First-principles data

When Lu on Hf's site next to Ta on Hf's site in monoclinic HfO2 (P21/c) (charge -1, spin 1/2, about C1 symmetry, nucleus: Hf with 7 O at 2.04 to 2.24 Å, 3.41 Å from the atom with the most spin) is calculated with DFT-HSE06, the site spin magnetisation (Voronoi-cell integration) is 0.008 electrons, the integrated s spin density inside the atomic PAW sphere is 0.001 electrons and the atomic d spin population ρ_d (PAW sphere) is 0.007 electrons.
We ran LAK on r²SCAN geometries on an O atom (bonded to 1 In, 2 Ga and 1 Zn; to 1 In and 2 Ga without the defect; 3.09 Å from the defect) at an O vacancy with one H 2.2 Å away (charge -1; as H on metal; the missing O was bonded to 3 Ga; the metals nearest to the vacant site are Ga at 1.6 Å, Ga at 1.6 Å, Ga at 2.5 Å, Ga at 3.2 Å and Ga at 3.3 Å) in amorphous InGaZnO_x (In/Ga/Zn molar ratio 1/3/2) (remark: such values missed their lab check; a learned potential made the glass; metals trap two of the electrons, and in HSE06 such forms are almost never as stable as charge +1) and found that its ¹⁷O quadrupole coupling constant (C_Q) is 3.55 MHz.
We ran optB88-vdW on rev-vdW-DF2 geometries on an ordered monolayer of the phosphonic acid C4H11O3P (R-PO(OH)2 → RPO3H* + ½ H2, R = butyl) on bare Re(0001) (4.36 molecules per nm², 2 per cell) (remark: not checked against measurements) and found that its average reaction energy per adsorbate (uncoated surface and gas as reference, negative = favourable) is -2.70 eV.
We ran TASK on an Al vacancy near the Si3N4/polar-Al0.25Ga0.75N interfaces (3.9 Å into the Al0.25Ga0.75N from interface 2, the N face, (000-1), of Al0.25Ga0.75N against Si3N4, at a site bonded to 4 N) (remark: one site in one model; a metastable level in HSE06; the defect moves or rebonds away from this site; the same calculation in HSE06 missed its lab check) and found that its defect transition level (+3/+2) above E_V of Al0.25Ga0.75N is 0.58 eV.